{"formula": "Al5N2P2Sb", "sg": "I-4m2, no. 119", "xc": "PET-OMat-S (machine-learned potential)", "remark": "without LO-TO splitting", "highest phonon wavenumber at q = 0 (without LO–TO splitting) [1/cm]": 542}
{"formula": "As2SSe2", "sg": "C2/m, no. 12", "case": "under 2 GPa", "xc": "rev-vdW-DF2", "remark": "doubtful", "strong-absorption onset (α = 10 μm⁻¹) [eV]": 1.065, "extinction coefficient k at 589 nm": 3.243}
{"formula": "AuSn4InSb4", "sg": "P2, no. 3", "case": "under 4.5 GPa", "xc": "WC", "density of states within about 0.2 eV of the Fermi energy [states/eV per atom]": 0.479}
{"formula": "ZrCr2SiC4", "sg": "P3m1", "xc": "MACE-MPA-0 (machine-learned potential)", "atomic volume [Å^3/atom]": 11.4}